{"formula": "an isolated pair of neutral Cl and Ru atoms", "case": "lowest electronic state found, classical scattering by the repulsive part of the potential, by centre-of-mass energy", "xc": "scalar-relativistic ωB97M-V", "remark": "not checked against measurements", "diffusion cross section at 100 eV [Å²]": 3.73, "diffusion cross section at 300 eV [Å²]": 2.35, "diffusion cross section at 1000 eV [Å²]": 1.24, "diffusion cross section at 3000 eV [Å²]": 0.601}